Computed values

r2SCAN+SOC predicts that a neutral sulfur vacancy (VS) (site 2 of 4) in triclinic ScBiS<sub>2</sub> (#1) (32-atom supercell, referenced to the pure elements) (remark: doubtful: it includes the strain energy of another functional's geometry) has an E<sub>f</sub> of 2.1 eV.
PBEsol gives trigonal Fe<sub>5</sub>Co (11-20) (#164) (4.0 Å thick) a density of states within about 0.2 eV of the Fermi energy of 0.996 states/eV per atom, a spin polarisation in the vicinity of the Fermi level of -52.53 % and a maximum spin magnetic moment on a single atom of 2.659 μB.
r²SCAN predicts that the (010) surface of Ga4AlAsSb4 (Cm) (4.3 Å film) has an ionization potential (IP) of 5.2 eV.
PBEsol predicts that substitutional silver on the bismuth site (AgBi) (next to 1 Bi and 3 Pd) in rhombohedral PtPd<sub>3</sub>Bi<sub>8</sub> (#148) (1 in every 16 substituted) has a substitution energy E<sub>sub</sub> of 1.1 eV.